First-principles data

Calculations on Mn9Cu3C2N in P-3m1 with DFT-PBEsol yield a calculated bandgap energy of 0.00 eV.

Calculations on a niobium atom occupying a tungsten lattice site (Nb_W) in α-tungsten(VI) oxide in P4/ncc, #130 (1 of 8 replaced) with PET-OMAD-S (machine-learned potential) yield an energy of substitution of -0.17 eV.

With DFT-PBE, we obtain for the (001) surface of epsilon-Ti2N in P42/mnm (6.0 Å film) a density of states within about 0.2 eV of the Fermi energy of 1.074 states/eV per atom.

With optB88-vdW, we obtain for W4S5Se3 in P3m1 a calculated widest band gap in the vicinity of the Fermi level of 0.643 eV and a calculated gap between the highest occupied and lowest unoccupied levels of 0.643 eV.

Calculations on a (100) slab of WMo₃N₂ (tungsten molybdenum nitride) in Imm2, #44 (4.2 Å thick) with DFT-PBEsol yield a surface energy per unit area of 2.32 J/m2.

Calculations on CsRbMg2Br3I3 in P-6m2 with BLYP+D3 (remark: doubtful: the cell and its end members may not have kept one structure) yield a ΔE_mix vs. P-6m2 Cs₂Mg₂Br₃I₃ and P-6m2 Rb₂Mg₂Br₃I₃ of 0.630 meV per atom.

With DFT-PBEsol, we obtain for a (10-10) slab of Ba-Tl compound BaTl₂ in P6₃/mmc, #194 (9.1 Å thick) a density of states within about 0.2 eV of the Fermi energy of 1.054 states/eV per atom.

Calculations on MgCd₃O₄ (magnesium cadmium oxide) in Pm-3m, #221 with hybrid DFT (HSE06) (remark: doubtful: the step to a band edge, which was taken from another method's bands, may not hold here) yield a calculated bandgap energy of 1.20 eV.